orthorhombic Ni2TaTe2 in Pnma
functional: r2SCAN+rVV10
interlayer spacing in the crystal: 8.66 Å
distance of closest approach between atoms of different layers: 3.91 Å

Na2LiFeN2 in Ibam
functional: r2SCAN+rVV10
interlayer spacing in the crystal: 8.21 Å
distance of closest approach between atoms of different layers: 4.25 Å

AuGe2S2 in C2/m
functional: r2SCAN+rVV10
interlayer spacing in the crystal: 10.35 Å
distance of closest approach between atoms of different layers: 3.55 Å

trigonal Br7Nb3Se in P3m1
functional: r2SCAN+rVV10
interlayer spacing in the crystal: 6.43 Å
distance of closest approach between atoms of different layers: 3.55 Å

SrFeP in P4/nmm
functional: r2SCAN+rVV10
interlayer spacing in the crystal: 9.16 Å
distance of closest approach between atoms of different layers: 4.55 Å

monoclinic C5H3CdN5O2 in P21/c
functional: r2SCAN+rVV10
interlayer spacing in the crystal: 11.36 Å
distance of closest approach between atoms of different layers: 2.27 Å

orthorhombic ClGaS in Pmn21
functional: r2SCAN+rVV10
interlayer spacing in the crystal: 7.37 Å
distance of closest approach between atoms of different layers: 3.65 Å

monoclinic Cl4IrOTl in C2/m
functional: r2SCAN+rVV10
interlayer spacing in the crystal: 5.60 Å
distance of closest approach between atoms of different layers: 3.40 Å

orthorhombic BiInPd in Cmcm
functional: r2SCAN+rVV10
interlayer spacing in the crystal: 9.43 Å
distance of closest approach between atoms of different layers: 3.72 Å

monoclinic C14H18MgO6 in P21/c
functional: r2SCAN+rVV10
interlayer spacing in the crystal: 7.47 Å
distance of closest approach between atoms of different layers: 2.28 Å

monoclinic HfPaSe4 in C2/m
functional: r2SCAN+rVV10
interlayer spacing in the crystal: 6.20 Å
distance of closest approach between atoms of different layers: 3.76 Å

Ba3ZnGa in Cmcm
functional: r2SCAN+rVV10
interlayer spacing in the crystal: 11.53 Å
distance of closest approach between atoms of different layers: 4.72 Å